First-principles data

Compound; Symmetry; Case; Method; Remark; Result
Tl2SeSO4F2; Pm; -; DFT-PBEsol; -; heat of formation -1.28 eV/atom
In3GaAl2Sb6; P2; neutral Sb vacancy (next to 1 Al, 1 Ga and 2 In), 24-atom cell, from the pure elements; TM; doubtful: it includes the strain energy of another functional's geometry; ΔE_f 2.46 eV